Simulation summary

Q: What does HSE06 give for the (110) surface of VNiGe in Pnma (7.7 Å film)?
A: The density of states N(E) averaged over approximately E_F ± 0.2 eV is 0.460 states/eV per atom.

Task: estimate the BLYP result for a (10-10) slab of Sc3Pd2Al3Si in P-62m, hexagonal (film thickness 6.1 Å) (remark: doubtful).
Answer: density of states N(E) averaged over approximately E_F ± 0.2 eV 0.807 states/eV per atom

Task: estimate the LDA result for a (100) thin film of YScGa (thickness: approx. 8 Å, indexing: ordered cell, substitution: In for outermost Ga).
Answer: density of states N(E) averaged over approximately E_F ± 0.2 eV 1.573 states/eV per atom

Q: What does HSE06 give for a (110) slab of RuPt5 in P4/mmm, tetragonal (film thickness 7.7 Å)?
A: The density of states N(E) averaged over approximately E_F ± 0.2 eV is 0.899 states/eV per atom.

Q: What does PBEsol give for a (11-20) slab of Zr3O in P6_322, hexagonal (film thickness 8.4 Å)?
A: The density of states N(E) averaged over approximately E_F ± 0.2 eV is 1.138 states/eV per atom.

Q: What does PBEsol give for Sc4WRu5 in P4/mmm, tetragonal?
A: The density of states N(E) averaged over approximately E_F ± 0.2 eV is 0.602 states/eV per atom.

Q: What does r2SCAN give for a (10-10) slab of MgYAl in P6_3/mmc, hexagonal (film thickness 13.1 Å)?
A: The density of states N(E) averaged over approximately E_F ± 0.2 eV is 0.767 states/eV per atom.

Task: estimate the PBEsol result for CeCoSb2 in P4/nmm, tetragonal.
Answer: density of states N(E) averaged over approximately E_F ± 0.2 eV 1.000 states/eV per atom, spin polarisation in the vicinity of the Fermi level -9.27 % and highest spin moment of any atom 1.019 μ_B